r2SCAN ΔSCF on r2SCAN+rVV10 geometries run on α-cristobalite SiO2(101) with 4.9 single silanols per nm², surface O atom (bonded to H and Si, and to Hf of the adsorbate; 0.2 Å below the adsorbate-free surface's top heavy atom) beside the adsorbed product of the step O-Hf(MeCp)2(OMe)* + O3 → O-Hf(MeCp)(OMe)(MeCpO3)* (earlier: Hf(MeCp)2Me(OMe) binds at O-H and loses Me as CH4), coverage 0.61 per nm² (remark: its lab check passed, but had no case like this; the product may have lower forms) finished: oxygen 1s ionisation energy referred to the adsorbate-free surface's vacuum level after calibration against a single measured line = 538.98 eV, O 1s chemical shift referenced to the substrate's own O 1s line = 1.00 eV, initial-state term of ΔEB(O 1s) relative to the substrate line = 0.96 eV, final-state (screening) contribution to the O 1s binding energy shift from the substrate line = 0.04 eV
r2SCAN ΔSCF on HSE06 geometries run on Al₂O₃ on the cation-terminated In₀.₅Ga₀.₅As(001) surface, O atom (bonded to 4 Al at 1.86 to 2.05 Å; 5.2 Å from the defect's centre; 5.2 Å into the amorphous Al2O3 from the interface) at an O vacancy (charge +2; 5.8 Å into the amorphous Al2O3 from the interface) in a stack (remark: atoms' shifts narrowly missed their lab check; one small model of the interface; the alloy is an ordered stand-in; atoms move off their sites) finished: change in the same atom's O 1s binding energy on introducing the defect = 1.76 eV
LAK on r2SCAN geometries run on InGaZnO₄ (R3m) containing 3.1×10²¹ cm⁻³ of Nb_Ga defects (25% of Ga sites), crystal with separate Ga and Zn layers, neutral dopants in a periodic supercell, undoped r2SCAN lattice parameters, Cs site symmetry, without SOC (remark: not checked against measurements; another form is close in energy, and other methods may prefer it; one dopant per cell can't show mixed charge states; dopant states pin the Fermi level, so the carrier count is an estimate) finished: free-electron density normalized to the dopant density (n/N_dop) = 0.72
r2SCAN+rVV10 run on a shorted capacitor of polar (Pca21) Hf0.5Zr0.5O2 (001) between Mo(110) electrodes, 8 cation planes thick, ordered alloy, bcc Mo strained to fit the film, abrupt single-domain model, polarization counted from cubic fluorite, with Ti in place of all the outermost cations at its top interface, polarized away from the top interface, at the interface that the polarization points away from (remark: not checked against measurements) finished: film–electrode spacing, measured from the outermost cations to the first electrode plane = 2.89 Å, out-of-plane buckling of the electrode's atomic layer adjacent to the film = 0.21 Å, Bader charge per unit area of the electrode half nearer the interface = 4.69 e/nm², mean Bader charge q_Bader of the film's outermost O = -1.17 e, greatest out-of-plane protrusion of the film's O atoms past its interfacial cation layer = 1.62 Å
RPBE//rev-vdW-DF2 run on the reaction H2* → 2 H* on Mo(110) precovered with 1.1 PhEt per nm², 1.75 nm² cell, PhEt: ethylbenzene (remark: it may split as it lands) finished: reaction barrier measured from the adsorbed reactant = 0.09 eV
r2SCAN on HSE06 geometries run on monoclinic HfO2 (P21/c), W on Hf's site, charge -2, spin 1, about C1 symmetry, nucleus: Hf with 7 O at 2.04 to 2.25 Å, 3.45 Å from the atom with the most spin (remark: this charge is never the stable one) finished: ∫(ρ↑ − ρ↓) dV over the atom's Voronoi cell = 0.011 electrons
RPBE//rev-vdW-DF2 run on cyclo[C(CH3)N(CH3)SiN(CH3)] adsorbed on Co(0001) (remark: the same calculation in rev-vdW-DF2 missed its lab check) finished: formation energy (gas-phase reference states: CH₄, NH₃, SiH₄, H₂) = 5.52 eV
ωB97M-V/SMD//B3LYP-D4 run on the aqueous cleavage of the Si-O bond of Si(CH3)-O at a corner of the cage Si4O6, whose other corners bear H (a cluster model of a low-k organosilicate) by HF with H3O⁺, 3 further explicit waters, etchant at 1 mol/L, its parts already together, associative path (remark: this method missed its lab check) finished: electronic energy of the reactant complex relative to the isolated reactants = -30.1 kJ mol⁻¹, electronic energy of the first transition state (Si–F bond formation with 2 hydrogen transfers) with respect to the isolated reactants = 6.0 kJ mol⁻¹, electronic energy of INT (adduct) relative to infinitely separated reactants = -4.5 kJ mol⁻¹, E_elec of transition state TS2 (Si–O cleavage with 2-fold H transfer) relative to the sum of the isolated reactant energies = 9.8 kJ mol⁻¹, product complex (PC) electronic energy relative to infinitely separated reactants = -113.7 kJ mol⁻¹